| Compound | Space group | Case | Theory | Remark | Result |
|---|---|---|---|---|---|
| Ge2SnPbC2 | Imm2 | 1 + 1 superlattice | HSE | doubtful: the cells may differ in a second way, such as a distortion that only some of them made, so their differences needn't come from the stated change | V/N 21 Å^3/atom |
| AgIn3Sb2Se2 | P-4m2 | - | HSE | - | calculated bandgap energy 0.2 eV |
| Ti3Mn3O | P-31m | 2 + 2 superlattice | r²SCAN | doubtful: it includes the strain energy of another functional's geometry | ΔHf -0.6 eV atom⁻¹ |
| Sc6AsPS4 | Pmmm | 1 + 1 superlattice | GGA-PBEsol | - | V/N 18 Å^3/atom |
| Mg2Ag2AsP | P4/nmm | 2 + 2 superlattice | PET-OMAD-S (machine-learned potential) | - | elastic stiffness coefficient c44 27.52 GPa; polycrystalline Poisson's ratio ν (Hill average) 0.323; longitudinal sound velocity vl (polycrystalline) 4.537 km s⁻¹; transverse acoustic velocity vT in polycrystalline form 2.322 km s⁻¹; θD^el 295.8 K |
| LiNbO3-type ZnSnO3 | - | - | mBJ | - | directionally averaged hole effective mass (harmonic mean) 2.502 m0 |
| CaMgTaN3 | C2 | - | GGA-PBEsol | - | directionally averaged hole effective mass (harmonic mean) 0.542 m0 |
| CaLaSe2 | P4/mmm | - | PET-OMAD-S (machine-learned potential) | - | ΔHf -1.9 eV atom⁻¹ |